1. NiAl [Pm-3m], Ni on Al's site at the antiphase boundary on (112), with a shift of 1/2[11-1]: PBEsol on r2SCAN geometries (remark: not checked against measurements) segregation energy at the site closest to the fault plane (negative = bound) -0.553 eV
2. elementary step CH2C* + O* → CHC* + OH* on Ni(111): optB88-vdW//rev-vdW-DF2 (remark: not checked against measurements) reaction energy with each species adsorbed separately 0.27 eV
3. surface reaction cyclo[CH(O)CHCHCHCHCH](a) → CHCHCHCHCHCHO(a) on the Rh(111) facet: harmonic transition-state theory on rev-vdW-DF2 (remark: this method missed its lab check on barriers) log10(k_f/s⁻¹) at 200 °C 4.6, log10(k_f/s⁻¹) at 300 °C 6.2, log10(k_f/s⁻¹) at 400 °C 7.3, decadic logarithm of the backward rate coefficient in s⁻¹ at 300 °C 4.7
4. Ru solute at the Σ5(310)[001] STGB in fcc Ir, replacing the least crowded iridium atom, one solute atom for every 0.94 nm²: DFT (r2SCAN) (remark: this method missed its lab check) impurity segregation energy with respect to the substitutional position in bulk Ir (negative = attractive) 0.15 eV
5. an adatom of Sn on free-standing monolayer 2H-WS2: dielectric-dependent range-separated hybrid r2SCAN most stable charge state for E_F at midgap 0.00 e, most positive stable charge state 2 e, smallest stable q (signed) 0.00 e
6. non-crystalline In–Ga–Zn oxide with [In]:[Ga]:[Zn] = 2:1:1, Ga atom (bonded to 4 O; 2.82 Å from the defect) at interstitial H (charge -1; as a hydroxyl; nearest metals In at 2.6 Å, In at 2.7 Å, Zn at 2.8 Å, Ga at 2.8 Å and Zn at 3.2 Å): LAK on r2SCAN geometries (remark: such values missed their lab check; a learned potential made the glass; it may ionize in a larger cell; metals trap two of the electrons, and in HSE06 such forms are almost never as stable as charge +1) ⁷¹Ga NMR quadrupolar coupling parameter C_Q -26.1 MHz
7. ScNiSi3 [Cmmm], r2SCAN structure, axes c < a < b: DFT-PBEsol ballistic conductance per unit area across the (111) plane 0.443 ×10¹⁵ S/m²
8. SiCl4 adsorbed on fluorinated rutile SnO2(110) with 4.7 terminal and 4.7 bridging F per nm², coverage 0.78 per nm², reacted: split into SiFCl3 (with F from the surface, unbound) and Cl (on Sn), 1 Si-Cl bond opened: rev-vdW-DF2//r2SCAN+rVV10 (remark: not checked against measurements; depends on the slab's thickness; other products may be lower) adsorption energy with surface reaction, referenced to the gas-phase molecule (exothermic negative) -1.06 eV
9. monoclinic HfO2, pair made of a sulfur-for-oxygen substitution and a carbon-for-oxygen substitution, charge +4, at a 3-fold site of O, C1 symmetry, local vibrational mode: the 2nd highest of 3, mainly a stretch of O-C: DFT (r2SCAN) (remark: its lab check passed, but had no case like this) wave number within the harmonic approximation 1134 1/cm, ω_harm (¹²C → ¹³C at the defect's C) 1104 1/cm, ω_harm (¹⁶O→¹⁸O, one O at 1.34 Å from defect C) 1117 1/cm
10. 4H-SiC, pair made of a carbon monovacancy and a silicon-on-carbon antisite, 4H polytype, charge 0, C1 symmetry, local vibrational mode: the highest of 2, in a phonon gap: PBEsol at r2SCAN's lattice (remark: its lab check passed, but had no case like this) wave number within the harmonic approximation 637 1/cm
11. non-crystalline In–Ga–Zn oxide with [In]:[Ga]:[Zn] = 2:3:1, Zn atom (bonded to 4 O; 3.77 Å from the defect) at an O vacancy (charge 0; the missing O was bonded to 1 In and 3 Ga; nearest metals In at 1.8 Å, Ga at 2.0 Å, Ga at 2.3 Å, Ga at 2.3 Å and Zn at 3.5 Å): DFT (r2SCAN) (remark: not checked against measurements; a learned potential made the glass; with the core hole its sign may differ) Zn 1s XPS binding energy shift (initial-state approximation) referenced to the mean of all Zn sites in the defect-free film 0.52 eV, Zn 1s binding energy shift without final-state effects, relative to the same atom in the absence of the defect 0.13 eV
12. cubic BAs, zinc interstitial defect, 1E20 defects/cc, defect charge +2, free-carrier scattering off: r2SCAN + T-matrix and Boltzmann transport (remark: this method missed its lab check on dopants that give free carriers) ⟨τ_ph-def⁻¹⟩ at 1.5 THz (IFC perturbation only) 0.13 ns⁻¹, ⟨τ_ph-def⁻¹⟩ at 2 THz (IFC perturbation only) 0.46 ns⁻¹, ⟨τ_ph-def⁻¹⟩ at 3 THz (IFC perturbation only) 3.4 ns⁻¹, ⟨τ_ph-def⁻¹⟩ at 4 THz (IFC perturbation only) 21 ns⁻¹, ⟨τ_ph-def⁻¹⟩ at 6 THz (IFC perturbation only) 74 ns⁻¹, ⟨τ_ph-def⁻¹⟩ at 8 THz (IFC perturbation only) 78 ns⁻¹
13. wurtzite Al0.75Sc0.25N with Lu on 8.33% of the cation sites, stress-free, one quasi-random Al32Sc12Lu4N48 cell, lowest unconstrained path found for polarization reversal in 48 formula units: r2SCAN+rVV10 (remark: not checked against measurements) switching barrier E_b 67.0 meV per formula unit
14. Re(0001) with a terrace O coverage of 8.6 nm⁻², etch step *ReO2 + *O → ReO3(g) (the Re is an adatom, and takes O from the terrace), surface unit cell of 1.05 nm²: RPBE//r2SCAN+rVV10 (remark: not checked against measurements) energy change of the surface reaction up to the adsorbed products, without desorption 0.24 eV, ΔE_r to the lowest-energy adsorbed product found 0.14 eV
15. SiMe3(OMe) adsorbed on bare cubic TaN(100), distorted, coverage 0.65 per nm², reacted: split into SiC3H9 (on N) and CH3O (on Ta), 1 Si-O bond opened: rev-vdW-DF2 (remark: the same calculation in r2SCAN+rVV10 missed its lab check; the thin slab distorts; the surface is metastable, as it has a lower form; other products may be lower) adsorption energy with surface reaction, referenced to the gas-phase molecule (exothermic negative) -1.35 eV
16. amorphous SiO2 surface bearing 4.1 OH groups per nm², reaction C6H15OSi* + H* → C6H16OSi at a full inhibitor layer of (tert-butyl)(dimethylamino)dimethylsilane (bound by SiMe2(tBu)(NMe2) + H* → SiC6H15* + C2H7N; 2.1 per nm²), 1.45 nm² surface unit cell: r2SCAN+rVV10 (remark: one patch of a glass that a learned potential made; the slab has a lower form) Bader charge of the reacting Si atom at the transition state 3.34 e, Bader charge of the reacting H atom at the transition state 0.66 e
17. wurtzite ZnO [#186], magnesium interstitial defect, Δμ_i = 0 for all elements, relative to the elemental phases: hybrid DFT (HSE06) (remark: a lower state may be missing; not checked against measurements) formation energy (E_F = E_g/2) -1.62 eV, stable charge state q at midgap E_F 2 e, formation energy E_f of the defect with charge +2 for a Fermi level at the top of the valence band -4.16 eV
18. bare Ge(001)-2×1 surface, reaction Ge2H6(g) → Ge2H5* + H* (dissociative adsorption) at the two atoms of one dimer (bare Ge and bare Ge), surface cell area 2.56 nm²: r2SCAN+rVV10 (remark: not checked against measurements) adsorption energy before reaction (negative if bound) -0.61 eV, E_rxn (product vs. separated reactants) -1.99 eV
19. the gas-phase dissociative electron attachment e⁻ + MoO2HCl → Mo(O)HCl⁻ + O: CCSD(T)//ωB97X-D3(BJ) (remark: not checked against measurements; some of this molecule's thresholds have a large triples correction) thermochemical threshold E_th(0 K) 4.66 eV
20. Al vacancy on the Al/Cu-terminated (20-1) surface of C2/m CuAl, top atoms rearranged to the lowest-energy geometry found in the as-cut cell, unit cell with β = 125°: DFT (r2SCAN) (remark: not checked against measurements; its lowest form is Cu vacancy plus Cu on Al's site; this form of the face wouldn't be stable in equilibrium) Vineyard hopping prefactor ν across [0-10] 160 THz, imaginary frequency of the transition state across [0-10] (absolute value) 1.6 THz
21. gaseous CrOF2⁺, cation of: difluorooxochromium: ωB97M-V//ωB97X-D3(BJ) ground state multiplicity M 2
22. InGaZnO4 [#10], zinc-on-gallium antisite, ordered-cation model, N↑ − N↓ equivalent to 2 μB at q = +1 and 1 μB at q = 0, q = +1 not in its lowest-energy configuration but a metastable one: hybrid DFT (HSE06) (remark: such values missed their lab check) accepting-mode phonon energy ħΩ for charge state +1, along the +1/0 configuration coordinate 21 meV, relaxation energy in charge state 0, from the equilibrium geometry of charge state +1 0.89 eV, Huang-Rhys parameter for charge state 0, from the relaxed geometry of charge state +1 24, accepting-mode phonon energy ħΩ for charge state 0, along the +1/0 configuration coordinate 31 meV, PL band width W(0 K) for electron capture by the +1 state 0.41 eV
23. otherwise H-covered Si(001)-2×1, with one As atom just under the site, reaction Ge2H6(g) → GeH3* + GeH3* (dissociative adsorption) at the two atoms of one dimer (bare Si and bare Si), 2.36 nm² cell: transition-state theory on rev-vdW-DF2//r2SCAN+rVV10 (remark: r2SCAN+rVV10 missed its lab check on barriers) log10[k(800 °C)/s⁻¹], starting from the adsorbed state 9.6, log10[k(1000 °C)/s⁻¹], starting from the adsorbed state 10.1
24. dissociative electron capture by gaseous SiCl2(OH2) to form atomic chlorine and SiCl(OH2)⁻ (a loose cluster of fragments): CCSD(T)//ωB97X-D3(BJ) (remark: not checked against measurements) thermochemical threshold E_th(0 K) 3.19 eV
25. AlSb [#216], 90° Shockley partial, Burgers vector 1/6⟨112⟩, line along ⟨110⟩, glide plane (111), core structure: glide set, with the single-period reconstruction, dipole array with cores 21 Å apart: dielectric-dependent r2SCAN hybrid on r2SCAN geometries (remark: not checked against measurements; the cell has little or no gap, so it may not be converged; an electronic state is unsure) average line energy of the Al- and Sb-terminated dislocation cores, sum of core, elastic strain and fault terms 0.513 eV/Å
26. Ga2O3 in the amorphous state, Ga atom (neighbours O at 1.87, 1.93, 1.96, 1.96 and 2.19 Å; nearest metal Ga at 2.96 Å; 4.47 Å from the defect) at an O vacancy holding two H (charge +1; as one H on metal and a hydroxyl; the missing O was bonded to 3 Ga; nearest metals Ga at 1.9 Å, Ga at 1.9 Å, Ga at 2.5 Å, Ga at 3.3 Å and Ga at 3.5 Å): DFT (r2SCAN) (remark: a learned potential made the glass; this form is never the stable one in HSE06) integrated s spin density within the atom's PAW sphere 0.005 electrons, p-projected spin density integrated over the atomic PAW sphere 0.001 electrons, d-orbital spin population in the atom's PAW sphere 0.001 electrons
27. clean W(110) surface, reaction Mo(C6H6)2 → C12H11Mo* + H* (by C-H scission) at a full inhibitor layer of aniline (bound by aniline → C6H6N* + ½ H2; 2.0 per nm²), 1.48 nm² surface unit cell: rev-vdW-DF2//r2SCAN+rVV10 (remark: not checked against measurements; a spectator ligand has slipped on or left its metal; a structure isn't fully relaxed; an unconfirmed saddle; other bonds change too) E_TS relative to the separated reactants 0.62 eV, shift of the transition-state energy by the inhibitor, inhibited less uninhibited surface, each at its best site 3.81 eV
28. β-Ga2O3 (C2/m) with Ce on 8.33% of the Ga sites (3.2×10²¹ cm⁻³), periodic array of neutral dopants, site beside 6 O, at the undoped r2SCAN lattice, no spin-orbit coupling: DFT (r2SCAN) (remark: not checked against measurements; dopant states pin the Fermi level, so the carrier count is an estimate) rigid-band Fermi level above the CBM of the pristine host at the same electron density 0.629 eV, N(E_F) of the undoped host with rigid bands filled to the same electron concentration 1.1e+21 per eV per cm³
29. metathesis reaction SiBr4 + AlCl3 → SiBr3Cl + AlBrCl2 in the gas phase: ωB97M-V//ωB97X-D3(BJ) (remark: not checked against measurements) H(products) − H(reactants) at 298 K -4.7 kJ/mol, ΔG_r at 1 bar and 100 °C -12.9 kJ/mol, ΔG_r at 1 bar and 200 °C -15.2 kJ/mol, ΔG_r at 1 bar and 300 °C -17.6 kJ/mol, ΔG_r at 1 bar and 400 °C -19.9 kJ/mol
30. transfer of SiCl3 from adsorbed cyclo[C(CH2CH3)(SiCl3)CHCHCHCH] to the Si-terminated (111) face of NiSi2 to leave an adsorbed EtCp ligand: r2SCAN+rVV10//rev-vdW-DF2 (remark: the same calculation in rev-vdW-DF2 missed its lab check) energy barrier for the surface reaction from the adsorbed initial state 1.70 eV, transition-state energy relative to the gas-phase reactant 0.63 eV
31. AlFI2 adsorbed on the Al-terminated Al3Ti(110) surface: rev-vdW-DF2 (remark: this method missed its lab check) adsorption energy E_ads (negative = bound) -2.40 eV, formation energy (reference phases: Al(s), HF(g), HI(g), H2(g)) -5.44 eV
32. 35° (7 -9 2 13)/(-5 -1 6 17) asymmetric GB in hcp Ru: DFT-PBEsol (remark: not checked against measurements) excess energy of the grain boundary per unit area 2.34 J/m^2